Crystal	Case	Functional	Remark	Adsorption energy E_ads before reaction (negative = exothermic) [eV]	E(product) − E(separated reactants) [eV]	Reaction energy ΔE at the best site identified (product minus isolated reactants) [eV]
amorphous SiO2 surface with 4.1 fluorine atoms per square nanometer	etch step (*O)3SiF + HF(g) → (*O)2SiF2 + *OH (HF breaking the Si-O back bond), at the Si that starts bonded to F at 1.56, O at 1.61, O at 1.62 and O at 1.64 Å, whose 1.64 Å bond breaks, 1.45 nm² cell	r2SCAN+rVV10	not checked against measurements; one patch of a glass that a learned potential made; one site of one small amorphous model; the surface is metastable, as it has a lower form	-0.33	-1.23	-1.33